Calculated properties

* NbAg4 (I4/m, no. 87): HISS electronic density of states near the Fermi level (within about 0.2 eV) 0.611 states/eV per atom
* AlGaN2 (Pmc21, no. 26): vdW-DF3-opt2 volume 11.1 Å³/atom